Computed values

With r²SCAN, we obtain for the Hf₃Ge₂/Si (001) interface a specific interface energy γi of 0.577 J/m^2.